First-principles data

Compound  Symmetry  Case  Method  Remark  Result  lab value
NbWV2O8  Cmm2  spins ferromagnetic  DFT-PBEsol  -  unit-cell edge length a 6.622 Å; unit cell dimension b 6.690 Å; c-axis lattice parameter 5.717 Å; density 6.643 g/cm3; average nearest-neighbor distance ⟨dNN⟩ 1.937 Å  -
GaAl4P5  R3m  -  DFT-PBEsol  without LO-TO splitting  top zone-centre optical mode 470 cm-1  -
W3MoSe8  Imm2  +3% uniaxial strain along [001], other dimensions held  rVV10  -  effective mass of electrons 0.69 m_e  -
PtCo3Si4  Amm2  -  DFT-PBEsol  -  net spin moment 0.17 Bohr magnetons per atom  -
Cu3Au-type Pt3Sn  -  at 5 GPa  DFT-r2SCAN  -  average DOS within approximately ±0.2 eV of the Fermi level 0.277 states/eV per atom; Fermi velocity averaged over the Fermi surface 3.330 10⁵ m/s; Tm 1495 K  Pt3Sn (Pm-3m) at ambient pressure: melting point = 1406 °C (approximate, congruent, thermal analysis)
MgCdZn4O6  P2/m  -1.6% biaxial strain in the (001) plane  DFT-PBEsol  doubtful  direction-averaged hole mass mh (harmonic mean) 0.699 m_e  -
Sc2Ni2Sn  P4/mbm  -  LAK  -  average DOS within approximately ±0.2 eV of the Fermi level 0.636 states/eV per atom  -
Pt2LiIn  P4/mmm  -  DFT-PBEsol  -  lowest zone-center optical phonon frequency (negative if imaginary) 97.83 cm-1  -
BaHfNi4Al6  P6/mmm  +2.4% biaxial strain in the (0001) plane  SevenNet-0 (machine-learned potential)  -  strain energy 10.26 meV atom⁻¹; mean in-plane stress σ∥ (positive = tensile) 3.906 GPa  -
ZrTi3O8  C222  +2.4% biaxial strain in the (010) plane, other dimensions held  DFT-r2SCAN  doubtful  direction-averaged hole mass mh (harmonic mean) 2.450 m_e  -
In4O4SeS  P-6m2  -  DFT (LDA)  -  formation energy -1.38 eV atom⁻¹  -
AgCuAl2Se4  I-4  on the lattice of AgCuGa2Se4  PBE+D3(BJ)  -  calculated energy band gap 0.94 eV  -
KFeTe2  C2/c  +3% biaxial strain in the (010) plane, other dimensions held  DFT-PBEsol  -  highest spin magnetic moment among all atomic sites 2.932 μB  -
YGeSbTe4  I-4m2  -  SevenNet-0 (machine-learned potential)  -  formation energy -0.49 eV atom⁻¹  -
Ta2TiMoS8  Pmm2  +1% biaxial strain in the (010) plane  rev-vdW-DF2  -  average DOS within approximately ±0.4 eV of the Fermi level 0.634 states/eV per atom; strain energy 2.571 meV atom⁻¹; mean in-plane stress σ∥ (positive = tensile) 2.256 GPa  -
SbTaO4  Pmn2_1  -  rSCAN  doubtful: it includes the strain energy of another functional's geometry  formation energy -2.25 eV atom⁻¹  -
CuGaSe2 (copper gallium selenide)  I4_1/amd  -  DFT-r2SCAN  -  average DOS within approximately ±0.2 eV of the Fermi level 0.358 states/eV per atom  -
Co2Cu  P4/mmm  -  PET-OMat-S (machine-learned potential)  without LO-TO splitting  top zone-centre optical mode 328 cm-1  -
Ge2SSe  -  ultrathin sheet, +1.5% biaxial strain in its plane  DFT-PBE  -  strain energy 2.661 meV atom⁻¹; mean in-plane 2D stress (positive = tensile) 0.672 N/m  -
Ta3Si4C5Ge2  Cm  -  MACE-MPA-0 (machine-learned potential)  without LO-TO splitting  top zone-centre optical mode 673 cm-1  -
MnFe3  P4/mmm  +2% biaxial strain in the (110) plane  SevenNet-l3i5 (machine-learned potential)  doubtful: it relaxed to a cell whose proportions differ from the given one's by over 8%  volume 11.1 Å³/atom  -
Sn2SbBr  P-6m2  on the lattice of Sn2SbCl  PET-OMAD-S (machine-learned potential)  -  bulk modulus K 47 GPa  -
Ti2NbPt  Fm-3m  -  DFT-PBE  -  lowest zone-center optical phonon frequency (negative if imaginary) 159.4 cm-1  -
rocksalt hafnium monocarbide  -  +1.5% uniaxial strain along [001], other dimensions held  DFT-PBEsol  -  average nearest-neighbor distance ⟨dNN⟩ 2.308 Å; distance from hafnium to the closest atom in its first coordination shell 2.308 Å; first-shell Hf bond distance (max.) 2.343 Å  -